Calculations on δ′-Al3Li in Pm-3m with TASK (remark: not checked against measurements) yield an AFS (sum of spin-up and spin-down) of 35.1 Å⁻², an average carrier speed at the Fermi level of 13.8 ×10⁵ m/s and a Fermi-level DOS per atom of 0.265 states/(eV atom).

Calculations on a defect pair of a substitutional B dopant and a Fe interstitial (B_Si–Fe_i) in diamond cubic silicon (charge 0, C3v symmetry, local vibrational mode: the highest of 2 found about its light atoms) with r²SCAN (remark: further local modes may be missing) yield a fractional contribution of the defect's boron atom to the kinetic energy of the mode of 0.85, a fraction of the mode's kinetic energy on a Si atom 2.08 Å from the defect's B atom of 0.11 and a vibration angle of the defect's B atom from a ⟨111⟩ direction of 1 deg.

Calculations on wurtzite GaN with Zn on 4.17% of the cation sites and O on 4.17% of the anion sites (stress-free, one quasi-random Ga46Zn2N46O2 cell) with GGA-PBEsol (remark: not checked against measurements) yield a kt² of 1.5 %.

Calculations on surface decomposition of CH2CCH* to CHCCH* + H* on the Si termination of CoSi2(111) with harmonic transition-state theory on r2SCAN+rVV10//rev-vdW-DF2 (remark: the same calculation in rev-vdW-DF2 missed its lab check on barriers) yield a log10 k_fwd (s⁻¹) at 200 °C of 0.5, a log10 k_fwd (s⁻¹) at 300 °C of 2.7, a log10 k_fwd (s⁻¹) at 400 °C of 4.3 and a log10(k_rev/s⁻¹) at 300 °C, per site at unit coverages of 3.0.

With RPBE, we obtain for a 3-atom Rh cluster on TiN(111), with a full layer of O in the places of the next N, and H on one O in three (best structure from the search, no reaction with the substrate) (remark: the same calculation in r2SCAN+rVV10 missed its lab check; rests on an intact structure that is metastable against reacting with the surface; an idealized termination) a cluster binding energy per atom vs. separated adatoms on the surface (positive = bound) of 1.16 eV, an energy cost of splitting off one atom as an isolated adatom of 2.27 eV, a formation energy per atom with respect to bulk metal of 2.72 eV and a binding energy per atom relative to free atoms (positive = bound) of 2.27 eV.

With r2SCAN+rVV10, we obtain for polar orthorhombic (Pca21) Hf0.5Zr0.5O2 with Be on 3.12% of the cation sites and compensating vacancies on 1.56% of the O sites ((111) film at +2% biaxial strain, one quasi-random Zr16Hf15BeO63 cell) a cell volume normalised by the number of cation sites of 34.27 Å3, a mean polar shift of the anions from ideal fluorite positions of 0.204 Å and an in-plane film stress, averaged over the two in-plane directions (tensile > 0) of 5.9 GPa.

With harmonic transition-state theory on r2SCAN+rVV10//rev-vdW-DF2, we obtain for the reaction Ta(N(CH3)2)3N* + H* → Ta(N(CH3)2)2N* + HN(CH3)2* on N-terminated ε-TaN(10-11) (remark: the same calculation in rev-vdW-DF2 missed its lab check on barriers; a lower path, on which other bonds change too, may exist) a log10 k_fwd (s⁻¹ per site, unit coverages) at 200 °C of -11.5, a log10 k_fwd (s⁻¹ per site, unit coverages) at 300 °C of -7.1, a log10 k_fwd (s⁻¹ per site, unit coverages) at 400 °C of -4.1 and a log10(k_rev/s⁻¹) at 300 °C, per site at unit coverages of -7.3.

With HSE, we obtain for Mg-for-Ga substitution in a freestanding monolayer of GaS (remark: a lower bound, as the guest's own compounds aren't counted; not checked against measurements) a formation enthalpy of the neutral defect, ΔHf(q = 0), Ga-rich, Mg chemical potential set by hcp Mg of 0.22 eV and a formation enthalpy of the neutral defect, ΔHf(q = 0), S-rich, Mg chemical potential set by hcp Mg of -1.33 eV.